| Compound | Symmetry | System | Method | Result |
|---|---|---|---|---|
| MoIr3 | P63/mmc | Nb substituting for Mo, 16.7% Nb | hybrid DFT (HSE06) | mean density of states in a window of roughly ±0.4 eV centred on E_F 0.446 states/eV per atom |
| Ca3Pd2 | R-3 | La substituting for Ca (14-fold site), 1 in 18 | vdW-DF-C09 | mean density of states in a window of roughly ±0.4 eV centred on E_F 0.441 states/eV per atom |
| AuCa3Ge2Sn3 | P-62m | - | DFT-PBEsol | formation enthalpy -0.59 eV per atom |
| S2Te3Zn5 | I-4m2 | (100) facet, 8.2 Å film | HSE12s | ionization energy 5.73 eV |
| FeSi-type GeRu | - | - | DFT-PBEsol | calculated gap between the highest occupied and lowest unoccupied levels 0.142 eV |
| F4O2Rb2Te | I4/m | - | DFT-PBEsol | elastic stiffness coefficient c33 24.42 GPa; elastic stiffness coefficient c44 5.96 GPa; Hill-averaged Poisson ratio 0.292; longitudinal wave velocity of the polycrystalline aggregate 2.316 km/s; aggregate shear-wave velocity V_S 1.255 km/s; elastic Debye temperature θ_D 155.2 K |
| N4V3W3 | P4mm | - | DFT-PBEsol | mean density of states in a window of roughly ±0.2 eV centred on E_F 0.448 states/eV per atom; arithmetic mean of the Voigt and Reuss shear moduli 190.4 GPa; Hill-averaged Young's modulus 482.1 GPa; elastic stiffness coefficient c11 576.1 GPa; elastic stiffness coefficient c12 273.2 GPa; elastic stiffness coefficient c13 195.2 GPa |
| Br2FKSn | P2_1/m | freestanding sheet, 1 layer | rVV10 | energy of cleavage 0.30 J m-2 |